HSE gives ScNi5 (space group F-43m, No. 216) (remark: without LO-TO splitting) a highest Γ-point phonon frequency of 398 cm⁻¹.
vdW-DF3-opt2 predicts that TaV2C (space group Cmcm, No. 63) has a mean atomic volume of 11.7 Å³/atom.
r²SCAN predicts that LiCaP (space group P-6m2, No. 187) (remark: doubtful) has a hole effective mass m_h* harmonically averaged over directions of 0.841 mₑ.
r²SCAN gives ScGaAlN3 (space group I4mm, No. 107) (at 8 gigapascals) a calculated bandgap of 1.18 eV.